compound & symmetry & case & theory & remark & result \\
\hline
orthorhombic LiZnF$_{3}$ & Pnma & - & PBEsol & doubtful & hole conductivity effective mass (directional harmonic mean) 2.143 mₑ \\
orthorhombic ordered Zr$_{0.25}$Ti$_{0.75}$O$_{2}$ & C222 & ε_[001] = -1.5%, uniaxial & GFN1-xTB (tight binding) & doubtful & hole conductivity effective mass (directional harmonic mean) 3.703 mₑ \\
monoclinic ordered Ge$_{0.75}$Si$_{0.25}$O$_{2}$ & C2/m & ε_[001] = -2.4%, uniaxial & rev-vdW-DF2 & - & hole conductivity effective mass (directional harmonic mean) 1.419 mₑ \\
orthorhombic ordered Ga$_{0.5}$Al$_{0.5}$BN$_{2}$ & Pmm2 & - & LDA & doubtful & hole conductivity effective mass (directional harmonic mean) 1.151 mₑ \\
InGaAl2O6 & R3 & -0.8% biaxial strain in the (0001) plane & PBE & doubtful & hole conductivity effective mass (directional harmonic mean) 2.071 mₑ \\
rock-salt RbBr & Fm-3m & - & GLLB-SC & - & hole conductivity effective mass (directional harmonic mean) 1.875 mₑ \\
cubic Cs$_{2}$HgS & Fm-3m & - & PBEsol & - & hole conductivity effective mass (directional harmonic mean) 0.992 mₑ; Hill shear modulus 8.48 GPa; E$_{VRH}$ 21.99 GPa; elastic modulus C$_{11}$ 24.83 GPa; elastic modulus C$_{12}$ 14.67 GPa \\
Mo2S3Te & Imm2 & - & PBE+D3(BJ) & - & hole conductivity effective mass (directional harmonic mean) 2.608 mₑ \\
YGaSc2Al2N6 & C2 & at 4 GPa & PBEsol & - & hole conductivity effective mass (directional harmonic mean) 0.471 mₑ \\
rhombohedral ZnSiN$_{2}$ & R-3m & - & PBEsol & - & hole conductivity effective mass (directional harmonic mean) 0.666 mₑ; Hill shear modulus 126.8 GPa; E$_{VRH}$ 325.5 GPa; elastic modulus C$_{11}$ 544.1 GPa; elastic modulus C$_{12}$ 132.0 GPa \\
m-HfO$_{2}$ & - & (001) biaxial strain, ε = +3% & r2SCAN & doubtful & hole conductivity effective mass (directional harmonic mean) 2.485 mₑ \\
tetragonal ordered KTa$_{0.5}$Nb$_{0.5}$O$_{3}$ & P4/mmm & - & PBE & doubtful & hole conductivity effective mass (directional harmonic mean) 1.436 mₑ \\